First-principles data

Calculations on ThGa2 in I4_1/amd ((001)-plane biaxial strain: +1.6%, cell clamped out of plane) with GGA-PBEsol (remark: without LO-TO splitting) yield a top zone-centre optical mode of 260 cm-1.
With GGA-PBEsol, we obtain for an ultrathin sheet of WMoS4 (in-plane uniaxial ε = +1%, ⊥ shortest lattice translation) a strain energy per atom of 1.122 meV per atom and a 2D uniaxial stress σ (positive in tension) of 1.362 N/m.